DFT results

When a sheet of BiSbSe2Te (two layers, parallel, Se over Te) is calculated with revPBE+D3(BJ), the ionization energy is 5.13 eV.

When a sheet of Sb2Se2Te (two layers, parallel, Se over Se) is calculated with DFT-LDA (remark: doubtful), the ionization energy is 4.66 eV.

We ran HSE06@PBE on a sheet of Ga2TeSe (two layers, parallel, Te over Ga) (remark: doubtful) and found that its ionization energy is 5.85 eV.

We ran PBE+D3(BJ) on an isolated sheet of hafnium(IV) selenide (bilayer, one layer rotated by 180°, Se over deeper-lying Se) (remark: doubtful) and found that its ionization energy is 5.39 eV.

When an isolated sheet of boron nitride (bilayer, 0° twist, N atop N) is calculated with hybrid DFT (HSE06) (remark: doubtful: the step to a band edge, which was taken from another method's bands, may not hold here), the ionization energy is 6.42 eV.

When an isolated sheet of Bi2SeTe2 is calculated with DFT (r2SCAN), the ionization energy is 5.58 eV.

We ran HSE06@PBE on an isolated sheet of platinic oxide (parallel-stacked bilayer with O directly above non-interfacial O) and found that its ionization energy is 8.11 eV.

We ran DFT-LDA on an isolated sheet of InGaS2 (remark: doubtful) and found that its ionization energy is 6.55 eV.

We ran rev-vdW-DF2 on an isolated sheet of SnBiSbS4 (bilayer, one layer rotated by 180°, S directly above S) (remark: doubtful) and found that its ionization energy is 5.97 eV.

When an isolated sheet of Zn2PBr (double layer, interlayer rotation 180°, Br at the Zn top site) is calculated with DFT (r2SCAN), the ionization energy is 4.26 eV.

We ran DFT (PBE) on a sheet of TiSe2 (two layers, parallel, Se over Ti) (remark: doubtful) and found that its ionization energy is 5.98 eV.

We ran PBE+D3 on a sheet of InTe (two layers, parallel, Te over Te) and found that its ionization energy is 5.19 eV.

We ran r2SCAN+D3(BJ) on an isolated sheet of stannic sulfide (bilayer, one layer rotated by 180°, S over deeper-lying S) and found that its ionization energy is 7.06 eV.

When an isolated sheet of InGaSe2 is calculated with PBE0@PBE (remark: doubtful), the ionization energy is 6.87 eV.

We ran HSE06@PBE on an isolated sheet of cadmium diiodide (bilayer, parallel stacking, I over Cd) and found that its ionization energy is 6.83 eV.

When an isolated sheet of InGaTe2 (bilayer, 0° twist, Te atop Te) is calculated with PBE0+D3(BJ)-ATM (remark: doubtful), the ionization energy is 5.77 eV.

When an isolated sheet of SnSSe is calculated with rev-vdW-DF2 (remark: doubtful), the ionization energy is 6.57 eV.

We ran PBE0@PBE on an isolated sheet of tungsten(IV) oxide (two monolayers stacked with a 180° twist, oxygen over hollow sites) and found that its ionization energy is 6.92 eV.

We ran rev-vdW-DF2 on an isolated sheet of moly disulfide (bilayer, one layer rotated by 180°, S directly above S) and found that its ionization energy is 5.89 eV.

When an isolated sheet of SnZnTe2 (bilayer, one layer rotated by 180°, Te directly above Te) is calculated with PBEsol+D3 (remark: doubtful), the ionization energy is 5.74 eV.

When a sheet of MoTe2 (two layers, turned 180°, Te over Mo) is calculated with optB86b-vdW, the ionization energy is 5.00 eV.

We ran revPBE+D3(BJ) on an isolated sheet of gallium monoselenide (two monolayers stacked with a 180° twist, selenium over hollow sites) and found that its ionization energy is 5.30 eV.

We ran rev-vdW-DF2 on a sheet of PbBi2Te4 (two layers, parallel, Te over Bi) and found that its ionization energy is 5.30 eV.

When an isolated sheet of gallium monotelluride (bilayer, parallel stacking, Te over Ga) is calculated with HSE06@PBE (remark: doubtful), the ionization energy is 5.13 eV.

When an isolated sheet of SnSb2Te4 (bilayer, one layer rotated by 180°, Te over deeper-lying Te) is calculated with rVV10 (remark: doubtful), the ionization energy is 4.87 eV.

When a sheet of Ga2SeS (two layers, turned 180°, Se over Ga) is calculated with optB88-vdW (remark: doubtful), the ionization energy is 6.20 eV.

When an isolated sheet of tungsten(IV) sulfide is calculated with hybrid DFT (HSE06), the ionization energy is 6.06 eV.

We ran HSE06@PBE on an isolated sheet of Hf2N2IBr (bilayer, parallel stacking, I over Hf) (remark: doubtful) and found that its ionization energy is 5.83 eV.

We ran HSE06@PBE on an isolated sheet of indium(II) sulfide (bilayer, parallel stacking, S over In) and found that its ionization energy is 6.54 eV.

When a sheet of PtSe2 (two layers, parallel, Se over Pt) is calculated with DFT-LDA, the ionization energy is 5.36 eV.

When an isolated sheet of plumbous iodide (parallel-stacked bilayer with I directly above non-interfacial I) is calculated with r2SCAN+D3(BJ), the ionization energy is 6.52 eV.

When an isolated sheet of MoSeTe (double layer, interlayer rotation 180°, Te at the Se top site) is calculated with DFT (r2SCAN) (remark: doubtful), the ionization energy is 5.72 eV.